According to r2SCAN meta-GGA, C/Mo(111) (bcc) with one C adatom per cell (155 Å² surface cell) has a mean Mo–C bond distance across the interface between added atoms and substrate of 2.09 Å.